DFT results

In experiments on unstrained MgTe (β, wurtzite, P63mc), the static permittivity is 6.1. GGA-PBEsol gives NiAs-type MgTe (P63/mmc) (+2% biaxial strain in the (10-10) plane, other dimensions held) a static dielectric constant of 21.8.

As measured, CeO2 (Fm-3m) has a static permittivity of 26 (bulk). DFT-LDA gives cerium(IV) oxide (#141) a static dielectric constant of 19.7.

GGA-PBEsol gives KSrCO3F (#187) (uniaxial ε_[0001] = +1.5%, ε_⊥ = 0) a static dielectric constant of 12.2.

GGA-PBE predicts that marcasite-type OsP2 (Pnnm) (+1.6% uniaxial strain along [010]) (remark: doubtful) has a static dielectric constant of 30.3.